Crystal, Symmetry, Case, Functional, Result
W2Ga5, P4/mbm, "(201) surface, ending in Ga over WGa and, on the other side, ending in WGa over Ga", r²SCAN, mean surface excess energy per unit area 1.25 J m-2; mean direction-averaged surface stress (tensile positive) 3.0 N/m
Rb4CaBr6, R-3c, "(10-11) surface, ending in Br over half a plane of Rb and Rb", r2SCAN+rVV10, mean surface excess energy per unit area 0.31 J m-2; occupied surface-state level above the bulk VBM 0.16 eV; mean direction-averaged surface stress (tensile positive) -0.1 N/m
CuAg₂PS₄, I4̄, "(101)-oriented surface, terminated by half a plane of Ag, with S beneath", r²SCAN, mean surface excess energy per unit area 0.30 J m-2; mean direction-averaged surface stress (tensile positive) -0.4 N/m
Co2Ir3, R-3m, "(10-11) surface, ending in Co over Co and, on the other side, ending in Ir over Ir and Ir", r²SCAN, mean surface excess energy per unit area 2.77 J m-2; mean direction-averaged surface stress (tensile positive) 1.6 N/m
Bi₃Se₂S₂, C2/m, "(401̄)-oriented surface, Bi-terminated, with S beneath and, on the other side, S-terminated, with Bi beneath", r2SCAN+rVV10, mean surface excess energy per unit area 0.27 J m-2; mean direction-averaged surface stress (tensile positive) 1.1 N/m
Mn₃Ti₅, P4/mmm, "(101)-oriented surface, Ti-terminated, with Ti, Ti, Ti and Ti beneath and, on the other side, Mn-terminated, with Mn and Mn beneath", r²SCAN, mean surface excess energy per unit area 1.82 J m-2; mean direction-averaged surface stress (tensile positive) 1.7 N/m
La₂CP, P1, "(001)-oriented surface, La-terminated, with P beneath", r²SCAN, mean surface excess energy per unit area 1.02 J m-2; mean direction-averaged surface stress (tensile positive) 0.6 N/m
Sc₂SeS, R3m, "(101̄1)-oriented surface, Sc-terminated, with S beneath and, on the other side, Sc-terminated, with Se beneath", r²SCAN, mean surface excess energy per unit area 1.29 J m-2; mean direction-averaged surface stress (tensile positive) -0.1 N/m
DyFe4Al8, I4/mmm, "(101) surface, ending in Al over Al and Fe2Al2 and, on the other side, ending in DyFe2Al2 over Al", r²SCAN, mean surface excess energy per unit area 1.86 J m-2; mean direction-averaged surface stress (tensile positive) 0.6 N/m
PbAgEr, P6̄2m, "(0001)-oriented surface, Ag₃Pb₂-terminated, with Er₃Pb beneath and, on the other side, Er₃Pb-terminated, with Ag₃Pb₂ beneath", r²SCAN, mean surface excess energy per unit area 1.23 J m-2; mean direction-averaged surface stress (tensile positive) 1.5 N/m
ZnCu₂O₄, Fd3̄m, "(311)-oriented surface, terminated by 2 O (out of 3 O), with O beneath and, on the other side, terminated by O (out of 3 O), with Cu beneath", r²SCAN, mean surface excess energy per unit area 1.29 J m-2; mean direction-averaged surface stress (tensile positive) 1.4 N/m
α-TiO, C2/m, "(001) surface, ending in TiO over Ti and, on the other side, ending in O over TiO", r²SCAN, mean surface excess energy per unit area 1.69 J m-2; mean direction-averaged surface stress (tensile positive) 0.5 N/m
Al₈NbHf₃, R3m, "(101̄1)-oriented surface, terminated by half a plane of Al, with Hf, 3 Al, Hf, Al and Nb beneath and, on the other side, terminated by half a plane of Al, with Hf, 3 Al and Nb beneath", r²SCAN, mean surface excess energy per unit area 1.70 J m-2; mean direction-averaged surface stress (tensile positive) 2.6 N/m
AlGa₃N₄, Cm, "(001)-oriented surface, Ga-terminated, with N beneath and, on the other side, Ga-terminated, with N, N and Al beneath", r²SCAN, mean surface excess energy per unit area 2.93 J m-2; mean direction-averaged surface stress (tensile positive) -0.2 N/m
antiperovskite AlTi₃N, -, "(111)-oriented surface, N-terminated, with Ti₃Al beneath and, on the other side, Ti₃Al-terminated, with N beneath", r²SCAN, mean surface excess energy per unit area 2.25 J m-2; mean direction-averaged surface stress (tensile positive) 1.1 N/m
WTiO₄, P2/m, "(001)-oriented surface, O-terminated, with Ti, O, O, Ti, O, O and W beneath and, on the other side, O-terminated, with Ti, O, O and W beneath", r2SCAN+U, mean surface excess energy per unit area 1.01 J m-2; mean direction-averaged surface stress (tensile positive) 0.1 N/m
Ir₂Nb₅Ti, P4̄m2, "(110)-oriented surface, terminated by 2 Nb, with 2 Ir beneath and, on the other side, TiNb-terminated, with 2 Nb beneath", r²SCAN, mean surface excess energy per unit area 2.88 J m-2; mean direction-averaged surface stress (tensile positive) 2.2 N/m
Ca₄Sb₂S, I4̄2d, "(001)-oriented surface, terminated by half a plane of S, with 2 Ca beneath", r2SCAN+rVV10, mean surface excess energy per unit area 0.76 J m-2; unoccupied surface-state position below the conduction band edge 0.65 eV; mean direction-averaged surface stress (tensile positive) 0.1 N/m
CuGe₂As₃, Imm2, "(011)-oriented surface, As-terminated, with Ge beneath and, on the other side, Cu-terminated, with As beneath", r²SCAN, mean surface excess energy per unit area 0.79 J m-2; mean direction-averaged surface stress (tensile positive) 2.4 N/m
Sc4Mg3Hf, P4/mmm, "(001) surface, ending in Sc over Hf and, on the other side, ending in Mg over Sc, Mg and Sc", r²SCAN, mean surface excess energy per unit area 0.99 J m-2; mean direction-averaged surface stress (tensile positive) 0.5 N/m
Ti₃La₆S₁₄, P3, "(101̄0)-oriented surface, S-terminated, with S, La, TiS and LaS beneath and, on the other side, S-terminated, with S, La, TiS and S beneath", r²SCAN, mean surface excess energy per unit area 0.60 J m-2; mean direction-averaged surface stress (tensile positive) 0.9 N/m
GaCoMn, I4mm, "(101)-oriented surface, Co-terminated, with Ga beneath and, on the other side, Mn-terminated, with Ga beneath", r²SCAN, mean surface excess energy per unit area 1.91 J m-2; mean direction-averaged surface stress (tensile positive) 2.0 N/m
Nb₃B₄, Immm, "(011)-oriented surface, B-terminated, with B and B beneath and, on the other side, Nb-terminated, with Nb and Nb beneath", r²SCAN, mean surface excess energy per unit area 3.70 J m-2; mean direction-averaged surface stress (tensile positive) 2.5 N/m
SnCu₂BaSe₄, Ama2, "(010)-oriented surface, Se-terminated, with 2 Ba beneath and, on the other side, Se-terminated, with Sn beneath", r2SCAN+rVV10, mean surface excess energy per unit area 0.59 J m-2; occupied surface-state level above the bulk VBM 0.24 eV; mean direction-averaged surface stress (tensile positive) 0.3 N/m
PdScGe, P6̄2m, "(101̄0)-oriented surface, terminated by half a plane of Pd, with Ge beneath and, on the other side, terminated by half a plane of Pd, with PdScGe beneath", r²SCAN, mean surface excess energy per unit area 1.64 J m-2; mean direction-averaged surface stress (tensile positive) 1.5 N/m
Ba5V5O14, P-3m1, "(01-11) surface, ending in Ba over O and, on the other side, ending in Ba over Ba and O", r²SCAN, mean surface excess energy per unit area 0.90 J m-2; mean direction-averaged surface stress (tensile positive) 0.7 N/m
La10Si8O3, P6/mmm, "(11-20) surface, ending in 2 La over La2O2 and, on the other side, ending in Si over 2 Si", r²SCAN, mean surface excess energy per unit area 1.17 J m-2; mean direction-averaged surface stress (tensile positive) 1.5 N/m
ScCu₂O₄, I4₁/a, "(110)-oriented surface, O-terminated, with 2 Cu beneath and, on the other side, O-terminated, with Sc beneath", r²SCAN, mean surface excess energy per unit area 1.47 J m-2; mean direction-averaged surface stress (tensile positive) 1.3 N/m
Fe₂Sc, Fd3̄m, "(110)-oriented surface, terminated by half a plane of Fe, with ScFe beneath", r²SCAN, mean surface excess energy per unit area 2.09 J m-2; mean direction-averaged surface stress (tensile positive) 0.6 N/m
SnRhEr, P6̄2m, "(112̄0)-oriented surface, Sn-terminated, with 2 Er beneath and, on the other side, terminated by 2 Sn, with 3 Rh beneath", r²SCAN, mean surface excess energy per unit area 1.49 J m-2; mean direction-averaged surface stress (tensile positive) 1.6 N/m
six-layer hexagonal RuBaO₃, -, "(101̄1)-oriented surface, Ru-terminated, with BaO beneath and, on the other side, BaO-terminated, with Ba₂O₆ beneath", r²SCAN, mean surface excess energy per unit area 1.08 J m-2; mean direction-averaged surface stress (tensile positive) -0.1 N/m
AuCaSb, P6₃mc, "(0001)-oriented surface, terminated by half a plane of Ca, with Au beneath and, on the other side, terminated by half a plane of Ca, with Sb beneath", r²SCAN, mean surface excess energy per unit area 0.75 J m-2; mean direction-averaged surface stress (tensile positive) -0.2 N/m